Computed values

Crystal	Symmetry	Theory	Result	measured
LaBi3Fe4O12	R3	r²SCAN+U	density ρ 7.91 g cm⁻³; signed distance to the hull of all other phases (positive above) 17 meV/atom	-
Ca(HSO4)2·2H2O	P-1	r²SCAN+rVV10	density ρ 2.12 g cm⁻³; signed distance to the hull of all other phases (positive above) 30 meV/atom; atomisation energy per atom 4.23 eV atom⁻¹	-
rock-salt BaO	-	DFT-r2SCAN	density ρ 5.98 g cm⁻³; atomisation energy per atom 5.20 eV atom⁻¹	density 5.992 g/cm³ (rock salt, 298 K, X-ray density), cohesive energy 235 kcal/mol (rock salt)
Fe9Ge3O16	R3m	DFT-r2SCAN	density ρ 5.55 g cm⁻³; atomisation energy per atom 5.12 eV atom⁻¹; D(E_F) 0.408 per eV per atom	-
PbAu2(CN)4	P4/mmm	DFT-r2SCAN	density ρ 5.96 g cm⁻³; signed distance to the hull of all other phases (positive above) 340 meV/atom; atomisation energy per atom 5.07 eV atom⁻¹	-
NiBe5	F-43m	DFT-PBE	density ρ 3.53 g cm⁻³; signed distance to the hull of all other phases (positive above) -19 meV/atom; atomisation energy per atom 4.15 eV atom⁻¹; D(E_F) 0.18 per eV per atom	-
Cs4Ag3F12 (cesium silver fluoride)	Im-3	DFT-PBE	density ρ 4.46 g cm⁻³; signed distance to the hull of all other phases (positive above) -19 meV/atom; atomisation energy per atom 3.19 eV atom⁻¹; D(E_F) 0.50 per eV per atom	-
Li2RuF6 (lithium ruthenium fluoride)	P4_2/mnm	DFT-r2SCAN	density ρ 3.93 g cm⁻³; signed distance to the hull of all other phases (positive above) -59 meV/atom; atomisation energy per atom 4.21 eV atom⁻¹	-